Simulation summary

Si₂H₆ on the (0001) face of low-quartz SiO₂ bearing 9.7 geminal silanol groups per nm² (non-dissociative adsorption, θ = 0.70 nm⁻²) was studied in RPBE-D3//r2SCAN+rVV10 (remark: the same calculation in r2SCAN+rVV10 missed its lab check), where its adsorption energy (negative if bound) equals -0.27 eV.
Within LDA on rescaled PBEsol geometries, the [12̄10]-oriented step edge, as found on vicinal surfaces inclined toward (101̄0), on the (101̄1) face of Ru (P6₃/mmc) (monolayer-high step on the unreconstructed (303̄2) vicinal surface, 13.4 Å wide terraces with closely spaced top two planes, PBEsol minimum-energy edge termination with 8-fold coordinated Ru as its least coordinated atom) (remark: such dipoles came out smaller than the few measured ones) is found to have a step dipole moment per period (positive if it lowers the work function) of 0.052 D.
CH₃Br/Mo(110) was studied in detailed balance with unit sticking on rev-vdW-DF2 (remark: this method missed its lab check on binding energies), where its log10 of the desorption rate constant in s⁻¹ (200 °C) equals 5.8, its log10 of the desorption rate constant in s⁻¹ (300 °C) equals 7.4 and its log10 of the desorption rate constant in s⁻¹ (400 °C) equals 8.5.
Within HSE, interstitial Fe in β-Si3N4 (P63/m) (charge -2, spin 1, about Cs symmetry, nucleus: N with 3 Si at 1.75 to 1.79 Å, 2.45 Å from the atom with the most spin) is found to have a principal ¹⁴N hyperfine value (smallest in size) of 1.46 MHz, a principal ¹⁴N hyperfine value (middle in size) of 1.49 MHz, a principal ¹⁴N hyperfine value (largest in size) of 3.20 MHz and a core-polarization part of the isotropic ¹⁴N hyperfine coupling of -0.12 MHz.
the reaction CH3F* → CH3* + F* on Si-terminated NiSi2(111) was studied in harmonic transition-state theory on r2SCAN+rVV10//rev-vdW-DF2 (remark: the same calculation in rev-vdW-DF2 missed its lab check on barriers; a structure isn't fully relaxed), where its log10 of the forward rate constant in s⁻¹ (200 °C) equals 6.6, its log10 of the forward rate constant in s⁻¹ (300 °C) equals 7.5, its log10 of the forward rate constant in s⁻¹ (400 °C) equals 8.2, its log10 of the backward rate constant in s⁻¹ (300 °C, per site at unit coverages) equals -17.6 and its log10 of the reaction probability per collision from the gas (300 °C) equals -4.9.
Within r2SCAN+rVV10, an isolated slab with 10 metal-atom layers built from bulk P21/c HfO₂ in the (110) orientation (nothing adsorbed on either face) (remark: not checked against measurements) is found to have a surface stress along the cell's 5.25 Å edge (positive if tensile) of -2.34 N/m, a surface stress perpendicular to the cell's 5.25 Å edge (positive if tensile) of 1.64 N/m and a magnitude of the shear surface stress along the cell's 5.25 Å edge of 0.23 N/m.
the gas-phase reaction AlF3 + H2O → AlF2(OH) + HF was studied in r2SCAN-D4//PBE0-D3(BJ) (remark: not checked against measurements; the saddle lies below the separated products; the barrier from the reactants' complex may be much higher), where its activation enthalpy at 298 K (one step, from separated reactants) equals 10.4 kJ/mol.
A Ge atom (bonded to 4 O) of gaseous tetraethoxygermane (Ge(OEt)4) (isolated molecule) was studied in r2SCAN on r2SCAN+rVV10 geometries, where its Bader charge of Ge (ground state) equals 2.42 e and its Bader charge of Ge (with the core hole, counting its charge) equals 2.68 e.
the elementary step SiIOH* → SiOH* + I* on Si-terminated MoSi₂(101̄1) (hexagonal phase) was studied in RPBE//rev-vdW-DF2 (remark: the saddle has no imaginary mode on a rigid slab; the barrier may be too low, as DFT didn't follow the whole path), where its activation barrier from the adsorbed reactant equals 0.31 eV.
A F dopant on an O site (FO) in corundum-type Ga₂O₃ (charge state +1, free-carrier scattering neglected, defect concentration 1 × 10²⁰ cm⁻³, directionally averaged) was studied in HSE06 (partly with r2SCAN force constants) + T-matrix and Boltzmann transport (remark: the same calculation in r2SCAN missed its lab check on dopants that give free carriers), where its lattice thermal conductivity at 300 K (with only the defect's mass change) equals 14.7 W/(m K).
Within DFT-LDA, Pca2₁ ZrO₂ with 6.25% Ti on the cation sites (single-domain (111) epitaxial film at -1% in-plane biaxial strain, single Zr₃₀Ti₂O₆₄ SQS, 1 ∥ long axis, 3 ∥ polarization defined relative to the fluorite phase) (remark: not checked against measurements) is found to have a piezoelectric constant d33,f of a clamped film (along its normal) of -1.88 pm/V.
The reaction Si-H* + MoCl5 → Si-MoCl4* + HCl at a full inhibitor layer of butylphosphonic acid (bound by BuPO3H2 + H* → PC4H10O3* + H2; 5.1 per nm²) on H/Si(100)-(2×1) at one H per dimer atom (1.18 nm² supercell, gas pressure 10 Pa) was studied in transition-state theory on rev-vdW-DF2//r2SCAN+rVV10 (remark: not checked against measurements; a surface atom is drawn up, over an unknown barrier; from a constrained structure, not a true saddle; its electronic state is in doubt; other bonds change too; the final products' energy is unknown; with estimated vibrations), where its log10 of the net rate per site in s⁻¹, ignoring competing reactions (250 °C) equals -33.4, its log10 of the net rate per site in s⁻¹, ignoring competing reactions (400 °C) equals -26.0 and its log10 of the net rate per site in s⁻¹, ignoring competing reactions (550 °C) equals -21.2.
Within B3LYP-D4/C-PCM with no outer waters, [Cu(CH₂N₅)(H₂O)] in water (linear, singlet, ligand bound by 1 ring N; ligand, in any protonation state: 5-aminotetrazolate) is found to have a O-H bond length of the most positive H of 0.973 Å, a zero-point energy of 203.6 kJ/mol and a coordination number of Cu of 2.
the gas-phase dissociative ionization e⁻ + CF2=CFCH=CH2 → CH2CHCCF2 + F⁺ + 2 e⁻ (parent molecule: 1,1,2-trifluoro-1,3-butadiene) was studied in B2GP-PLYP-D3(BJ)//ωB97X-D3(BJ) (remark: this method's mean absolute error is over its lab check's limit), where its thermochemical threshold energy at 0 K equals 22.17 eV.
Within ωB97M-V/SMD//B3LYP-D4, the aqueous cleavage of the Zn-O bond of Zn(OH)(H2O)2-OSn(OH)3 (a cluster model of an oxide of In, Ga, Zn or Sn, such as IGZO or ITO) by HF with H3O⁺ (pathway with the new ligand coordinating to the metal first, 3 additional explicit waters, preformed etchant complex at 1 mol/L) (remark: this method missed its lab check; the change with temperature is unreliable; the metal has fewer neighbors than in many solids, so may react far more easily than its film; the metal may hold too few waters; ωB97M-V's barriers on metals are below measured ones; forms with a further bridge, which can be much lower, were left out) is found to have a Gibbs energy barrier at 80 °C (largest rise from the reactants or any minimum reached first) of 17.4 kJ/mol and a log10 of the Eyring rate per bond in s⁻¹ (80 °C, 1 mol/L of preassociated etchant) of 10.3.
the reaction CH* → C* + H* on Mo/N-terminated β-Mo2N(001) was studied in harmonic transition-state theory on optB88-vdW//rev-vdW-DF2 (remark: the same calculation in rev-vdW-DF2 missed its lab check on barriers), where its log10 of the forward rate constant in s⁻¹ (200 °C) equals 7.8, its log10 of the forward rate constant in s⁻¹ (300 °C) equals 8.7, its log10 of the forward rate constant in s⁻¹ (400 °C) equals 9.3 and its log10 of the backward rate constant in s⁻¹ (300 °C, per site at unit coverages) equals 6.3.
Within HSE06 (partly with r2SCAN force constants) + T-matrix and Boltzmann transport, a W dopant on a Ga site (WGa) in wurtzite GaN (direction-averaged, defect charge +3, carrier-phonon scattering not included) (remark: the same calculation in r2SCAN missed its lab check on dopants that give free carriers; the defect's scattering is probably a little low; from a small supercell, whose images affect the defect strongly) is found to have a threshold defect concentration (lowering the lattice thermal conductivity at 300 K by 10%) of 3.2e+18 cm⁻³ and a threshold defect concentration (lowering the lattice thermal conductivity at 300 K by 50%) of 4.8e+19 cm⁻³.
Within LAK ΔSCF on r2SCAN geometries, an added O atom (bonded to 2 Ti at 1.87 to 1.90 Å and 1 Hf at 2.09 Å; 1.5 Å into the amorphous HfO2 from the electrode's outer plane) at interstitial O (1.5 Å into the amorphous HfO2 from the electrode's outer plane) in a stack of amorphous HfO2 between TiN(001) electrodes with 5.2 more O per nm² (remark: atoms' shifts narrowly missed their lab check; one small model of the interface; the stack has a lower, rebuilt form; includes a wider rearrangement of the stack; atoms move off their sites; the shift's zero is unsure by a few tenths of an eV) is found to have a core-level O 1s binding-energy shift (relative to the mean line 3 to 5.5 Å from the metal in the amorphous HfO2 without the defect) of -0.37 eV.
Within r2SCAN+rVV10, the reaction Si-C + H2 → Si-H + H-C of one molecule with one Si-C bond in amorphous silicon oxycarbide with 9% C and no H (modelled as Si42C10O64) (at one 2.05 Å bond picked for a low transition state, with the attacked Si bonded to 2 O and 2 C, and the leaving C to 4 Si at angles of 100°, 101° and 113° to the bond) (remark: the glass is a bond-switching model; other bonds change too) is found to have a zero-point correction to the transition-state energy (relative to the free gas and the empty glass) of 0.16 eV.
Ru(CH3NC(CH3)NCH2)(Me-amd)(CO)2 adsorbed on Ru/Si-terminated CsCl-type RuSi(110) (Me-amd: N,N'-dimethylacetamidinate) was studied in rev-vdW-DF2 (remark: this method missed its lab check; some starts fell apart, so it may be short-lived), where its formation energy (against Ru(s), CH4(g), NH3(g), H2O(g) and H2(g)) equals 10.63 eV.
the gas-phase dissociation AlCl2(NHtBu)⁻ → AlCl2 + NHtBu⁻ was studied in ωB97M-V//ωB97X-D3(BJ) (remark: not checked against measurements), where its dissociation energy at 0 K equals 4.21 eV.
gaseous SeEt2 was studied in PBE0-D3(BJ), where its dipole moment equals 1.65 D, its HOMO energy equals -5.96 eV, its calculated HOMO-LUMO gap equals 5.75 eV, its zero-point energy equals 346.8 kJ/mol, its standard entropy at 298 K equals 358 J/(mol K) and its harmonic wavenumber of the strongest infrared band equals 3043 cm-1.
A Ga dopant on a Ge site (GaGe) in rutile GeO₂ was studied in HSE (remark: not checked against measurements), where its zero phonon line (electron capture at charge 0) equals 3.57 eV, its relaxation energy (electron capture at charge 0) equals 1.29 eV, its mean phonon energy (electron capture at charge 0) equals 60 meV, its lower bound on the Huang Rhys factor (electron capture at charge 0) equals 21.4, its classical barrier to nonradiative capture (electron capture at charge 0) equals 1.00 eV and its emission peak if radiative (electron capture at charge 0) equals 2.28 eV.
Within RPBE//rev-vdW-DF2, splitting of chemisorbed Al(CH₃)₂Cl into adsorbed Al(CH₃)₂ and a chlorine adatom on Al-terminated θ-CuAl₂(001) is found to have an activation barrier from the adsorbed reactant of 0.37 eV and an energy of the transition state relative to the gas-phase reactant of -0.20 eV.
H₃O⁺-assisted cleavage of the In–O bond by HF in water for the InF₂(H₂O)-OIn(OH)₂(H₂O) cluster model of In₂O₃ (pathway with the new ligand coordinating to the metal first, 3 additional explicit waters, preformed etchant complex at 1 mol/L) was studied in PBE0-D3(BJ)/SMD//B3LYP-D4 (remark: this method missed its lab check; the change with temperature is unreliable; rough, as its top isn't a saddle; the metal has fewer neighbors than in many solids, so may react far more easily than its film; the metal may hold too few waters; ωB97M-V's barriers on metals are below measured ones; forms with a further bridge, which can be much lower, were left out), where its log10 of the Eyring rate per bond in s⁻¹ (80 °C, 1 mol/L of preassociated etchant) equals 5.6.
polar orthorhombic (Pca21) ZrO2 with Ga on 6.25% of the cation sites and compensating vacancies on 1.56% of the O sites ((111) film at 0% biaxial strain, one quasi-random Zr30Ga2O63 cell, single domain, axis 1 the long one and 3 along the polarization as counted from fluorite) was studied in r²SCAN (remark: not checked against measurements), where its elastic constant C44 equals 70 GPa, its elastic constant C55 equals 54 GPa and its elastic constant C66 equals 91 GPa.
monoclinic (P21/c) ZrO2 with Gd on 6.25% of the cation sites and compensating vacancies on 1.56% of the O sites (clamped to the polar phase's (001) plane at +2% biaxial strain, in its own lowest orientation, one quasi-random Zr30Gd2O63 cell) was studied in r2SCAN+rVV10, where its volume per cation site equals 35.73 Å³ and its mean in-plane stress (positive if tensile) equals 0.0 GPa.
Within collision-limit rate theory on r2SCAN-D4//ωB97X-D3(BJ), the vapor-phase ligand metathesis of ScBr₃ with AlH₃ giving ScHBr₂ and AlH₂Br (remark: not checked against measurements; no saddle was found, and the real rate may be far lower; the pair may be trapped as a complex) is found to have a log10 of an upper bound on the rate constant in cm³ molecule⁻¹ s⁻¹ (100 °C, high-pressure limit) of -17.1, a log10 of an upper bound on the rate constant in cm³ molecule⁻¹ s⁻¹ (200 °C, high-pressure limit) of -15.0, a log10 of an upper bound on the rate constant in cm³ molecule⁻¹ s⁻¹ (300 °C, high-pressure limit) of -13.7 and a log10 of an upper bound on the rate constant in cm³ molecule⁻¹ s⁻¹ (400 °C, high-pressure limit) of -12.7.
Within r2SCAN+rVV10, Ti-site-substituted SrTiO₃ in the perovskite structure (5 Hf per 8 f.u.) (one SQS realization, zero-stress geometry, s.g. P1, a ≤ b ≤ c in pseudocubic notation) (remark: not checked against measurements; the cell is polar, so this may be a frozen ferroelectric's response; omits the quantum motion that keeps real SrTiO3 non-polar; includes local shifts around the defects) is found to have an ionic polarization from formal charges of 7.6 μC/cm².
Within ωB97M-V//ωB97X-D3(BJ), gaseous Ni(CO)3 (name: tricarbonylnickel) (remark: not checked against measurements; unsure, as CCSD(T) disagrees; the double hybrid and the other functionals disagree) is found to have a vertical ionization energy of 8.22 eV.
the combined attack of HF(aq) and H₃O⁺(aq) that cleaves the Si–N bond in silicon nitride modeled as the cluster Si(NHSiH₃)₂(OH)-NHSiH₃ (3 extra explicit H2O, [preassociated etchant] = 1 M, associative alternative to the lowest-energy path found) was studied in LC-ωPBE-D3(BJ)/SMD//B3LYP-D4 (remark: this method missed its lab check; ωB97M-V's Si-N barriers are far below those from measured etch rates), where its Gibbs energy barrier at 25 °C (largest rise from the reactants or any minimum reached first) equals 38.4 kJ/mol.
Within ωB97M-V//ωB97X-D3(BJ), the appearance of O⁺ from gaseous GaOCl under electron impact (co-products: GaCl + 2 e⁻) (remark: not checked against measurements) is found to have a thermochemical threshold energy at 0 K of 16.67 eV.